Computed values

Within r2SCAN+rVV10, monoclinic Rb2Cu2PaSe4 in C2/m is found to have an energy above hull of 0.0 meV/atom, a cohesive energy of 4.26 eV/atom, a density of 5.97 g/cm³ and a formation energy with spin-orbit coupling of -1.190 eV/atom.
orthorhombic HfWSi in Pnma was studied in DFT-r2SCAN, where its electrons per atom (filled shells, Hf 5d) equals 3.2, its band centre from the Fermi level (filled shells, Hf 5d) equals -2.85 eV, its electrons per atom (filled shells, W 5d) equals 5.1, its band centre from the Fermi level (filled shells, W 5d) equals -3.01 eV, its electrons per atom (filled shells, Si 3p) equals 2.9 and its band centre from the Fermi level (filled shells, Si 3p) equals -4.09 eV.
tetragonal Sc4TiSb5 in I4/mmm was studied in DFT-r2SCAN, where its nearest neighbours (Ti–Sb) equals 2.82 Å and its nearest neighbours (Sc–Sb) equals 2.89 Å.
Within r2SCAN+rVV10, rhombohedral La8Ir3PdTe4 in R-3m is found to have a reflectance (450 nm) of 43 %, a reflectance (550 nm) of 35 %, a reflectance (633 nm) of 32 % and a reflectance (650 nm) of 30 %.